* Mn3Co4 (#107): MEAM (force field) lowest optical phonon at the zone centre (negative if imaginary) 109.9 cm⁻¹
* SrAu3Pb (#129): SevenNet-0 (machine-learned potential) lowest optical phonon at the zone centre (negative if imaginary) -40.47 cm⁻¹
* CsNa2As (#225): PBEsol+D3 lowest optical phonon at the zone centre (negative if imaginary) 60.53 cm⁻¹
* Co2CuAl (P4/mmm): GGA-PBEsol lowest optical phonon at the zone centre (negative if imaginary) 152.3 cm⁻¹
* Mg4Ta2Pd3Ir3 (#123): GGA-PBEsol lowest optical phonon at the zone centre (negative if imaginary) 78.34 cm⁻¹
* La6In2AlGe (#22): SevenNet-0 (machine-learned potential) lowest optical phonon at the zone centre (negative if imaginary) -31.94 cm⁻¹
* Cu2GaScO4 (#164): SevenNet-l3i5 (machine-learned potential) lowest optical phonon at the zone centre (negative if imaginary) 53.07 cm⁻¹
* ZrSi3C4 (Amm2): GGA-PBEsol lowest optical phonon at the zone centre (negative if imaginary) 146.1 cm⁻¹